Simulation summary

| formula | case | functional | remark | reaction energy without zero-point or thermal corrections [eV] | reaction free energy ΔG(T = 200 °C, p_i = 1 bar for each gas) [eV] | reaction free energy ΔG(T = 300 °C, p_i = 1 bar for each gas) [eV] | reaction free energy ΔG(T = 400 °C, p_i = 1 bar for each gas) [eV] |
|---|---|---|---|---|---|---|---|
| reaction 5/2 Zn(C2H5)2(g) + RuF5(g) → Ru(s) + 5/2 ZnF2(g) + 5/2 C2H4(g) + 5/2 C2H6(g) | - | optB88-vdW//rev-vdW-DF2 | this method missed its lab check, putting depositions too far uphill | -4.94 | -7.39 | -7.86 | -8.33 |
| reaction MoO2(acac)2(g) + CH3CH(CH3)OH(g) → Mo(s) + CH3C(CH3)O(g) + 4 CH3CHO(g) + 2 CO(g) | acac: acetylacetonate | RPBE//rev-vdW-DF2 | this method missed its lab check, putting depositions too far uphill | 4.58 | -0.03 | -0.89 | -1.74 |